Computed values

Task: estimate the PET-OMat-S (machine-learned potential) result for AlIn4PAs4 in No. 160 (uniaxial [11-20] strain of -3%, laterally clamped) (remark: without LO-TO splitting).
Answer: top optical phonon 349 cm-1